{"formula": "MgSiNi₃", "sg": "Pm-3m", "xc": "PBE", "remark": "without LO-TO splitting", "highest-frequency Γ mode without LO–TO splitting [cm^-1]": 524}
{"formula": "ordered CdSe₀.₅Te₀.₅", "sg": "P3m1", "case": "at 8 gigapascals", "xc": "PBEsol", "remark": "without LO-TO splitting", "highest-frequency Γ mode without LO–TO splitting [cm^-1]": 227}